First-principles data

* Cu2ZnSnO4 (C2/m), Al substituting for Zn, 1 in 4: SevenNet-l3i5 (machine-learned potential) substitution energy -3.29 eV
* Ag7Sn (#225), Sn-site Pb, substituted fraction x = 1/4: r2SCAN+SOC substitution energy 0.45 eV
* Ba5Ta4O15 (P-3m1), Bi substituting for Ta (3-fold site), 1 in 4: HSE06 hybrid DFT (remark: doubtful: it includes the strain energy of another functional's geometry) substitution energy 8.93 eV
* ZrSnS2Se2 (#2), Sn-site Bi, substituted fraction x = 1/4: HSE06+D3(BJ) (remark: doubtful: it includes the strain energy of another functional's geometry) substitution energy 1.03 eV
* Ta2MoPd (#123), Mo-site Fe, substituted fraction x = 1/8: DFT (PBEsol) substitution energy 0.66 eV
* Rb2ZrCl2I4 (#12), Zr-site Nb, substituted fraction x = 1/4: r2SCAN meta-GGA substitution energy 2.74 eV
* HfZr2MoN4 (#156), N-site C (next to 3 Hf and 3 Mo), substituted fraction x = 1/16: PET-MAD-S 1.6 (machine-learned potential) substitution energy 0.86 eV
* Ti4NiC2 (Cmcm), Fe substituting for Ni, 1 in 6: r2SCAN+rVV10 substitution energy 1.04 eV
* α-YC2, Y-site W, substituted fraction x = 1/16: AM05 (remark: doubtful: it includes the strain energy of another functional's geometry) substitution energy 4.19 eV
* ordered Sn0.8Ge0.2S0.8Se0.2 (#8), Sn-site Sb (site 1 of 4), substituted fraction x = 1/12: r2SCAN meta-GGA (remark: doubtful: it includes the strain energy of another functional's geometry) substitution energy 1.21 eV
* Y2Ir4CuP3 (#115), P-site C (4-fold site), substituted fraction x = 1/12: DFT (PBEsol) substitution energy 3.07 eV
* ordered Sn0.2Si0.8C (#156), Si-site Sb (site 1 of 4), substituted fraction x = 1/16: r2SCAN meta-GGA (remark: doubtful) substitution energy 4.33 eV
* Ti2Pt9Ge (#123), Pt-site Ni (site 1 of 4), substituted fraction x = 1/18: MACE-MPA-0 (machine-learned potential) substitution energy 0.12 eV
* BaCuGe3 (#107), Ba-site Sr, substituted fraction x = 1/5: PBEsol+D3(BJ) (remark: doubtful: it includes the strain energy of another functional's geometry) substitution energy 0.11 eV
* ordered ZnSnP0.5As1.5 (#5), P-site Si, substituted fraction x = 1/4: SCAN+rVV10 (remark: doubtful: it includes the strain energy of another functional's geometry) substitution energy 1.38 eV
* D019 Ti3Al, Al-site Mg, substituted fraction x = 1/6: PET-OMat-S (machine-learned potential) substitution energy 1.66 eV
* Y5Ge2O12 (#12), O-site S (site 3 of 4), substituted fraction x = 1/24: DFT-LDA (remark: doubtful: it includes the strain energy of another functional's geometry) substitution energy 1.92 eV
* ZnGeSn2O6 (#146), Ge-site Al, substituted fraction x = 1/4: DFT (PBEsol) substitution energy -4.18 eV
* Tl2AlF5 (#63), Tl-site Zn, substituted fraction x = 1/8: r2SCAN meta-GGA substitution energy 1.92 eV
* Cu2CoCrO4 (#12), Cr-site Ga, substituted fraction x = 1/4: r2SCAN+rVV10 substitution energy 1.07 eV
* TaMo3Se7Te (P1), As substituting for Se (site 1 of 7), 1 in 14: PET-MAD-S 1.6 (machine-learned potential) (remark: doubtful: it includes the strain energy of another functional's geometry) substitution energy 1.10 eV
* Zr5Sn3 (#193), Sn-site Cd, substituted fraction x = 1/12: r2SCAN meta-GGA substitution energy 1.57 eV
* CuCo2Ge2 (#13), Co-site Al (11-fold site), substituted fraction x = 1/12: r2SCAN+rVV10 (remark: doubtful: it includes the strain energy of another functional's geometry) substitution energy 0.58 eV
* PtTa2S6 (C2/m), P substituting for S (site 1 of 3), 1 in 18: SOGGA (remark: doubtful: it includes the strain energy of another functional's geometry) substitution energy 1.54 eV